Formula & Symmetry & System & Theory & Remark & Specific surface energy [J m⁻²] \\
\hline
Zr3Pt3ZnAl2 & Amm2 & (010) surface, 12.2 Å film & PBEsol & - & 2.22 \\
ScIrAl2 & Cmcm & (001) surface plane, t_film = 7.0 Å & PBEsol & - & 1.76 \\
Ti5Ge & Cmmm & (100) surface, 5.8 Å film & r2SCAN+SOC & doubtful: it includes the strain energy of another functional's geometry & 1.81 \\
Ag2Zn8Ga & C2/m & (100) surface plane, t_film = 6.7 Å & HSE06 & doubtful: it includes the strain energy of another functional's geometry & 0.91 \\
InVSe2 & P-6m2 & (11-20) surface, 6.6 Å film & PET-OMAD-S (machine-learned potential) & - & 0.89 \\
Zr3Rh2PdAl3 & P-62m & (10-10) surface plane, t_film = 6.2 Å & r2SCAN+SOC & doubtful: it includes the strain energy of another functional's geometry & 2.16 \\
FrAsSe3 & P21 & (100) surface plane, t_film = 4.9 Å & r²SCAN & - & 0.30 \\
Ca5Pd2 & C2/c & (001) surface, 3.8 Å film & PET-OMAD-S (machine-learned potential) & - & 0.62 \\
Ta2Mn & I4/mmm & (001) surface plane, t_film = 9.7 Å & HSE06 & doubtful: it includes the strain energy of another functional's geometry & 3.43 \\
MgSc3Ni2 & P4/mmm & (110) surface, 8.9 Å film & HSE06 & doubtful: it includes the strain energy of another functional's geometry & 1.20 \\
LaNi2GeSb & P4/nmm & (110) surface plane, t_film = 8.6 Å & TM & doubtful: it includes the strain energy of another functional's geometry & 1.45 \\
Ga2NP & Pmc21 & (110) surface, 12.1 Å film & HISS & doubtful: it includes the strain energy of another functional's geometry & 0.76 \\